First-principles data

HSE06 ΔSCF on r2SCAN+rVV10 geometries run on hydroxylated monoclinic HfO₂(-111) surface (2.3 terminal OH/nm², 2.3 bridging OH/nm²), surface Hf atom (bonded to 6 O and H; 1.6 Å below the adsorbate-free surface's top heavy atom) beside the adsorbed product of the step O-Hf(NMe2)3* → O-HfH(NMe2)2* + MeN=CH2 (earlier: Hf(NMe2)4 binds at O-H and loses NMe2 as HNMe2), coverage 0.76 per nm² (remark: its lab check passed, but had no case like this; its calibration, in a metal, may not carry over; the product may have lower forms; less sure for a transition metal in a compound) finished: Hf 4f7/2 binding energy (referenced to the vacuum level of the adsorbate-free surface, calibrated to one measured line) = 21.33 eV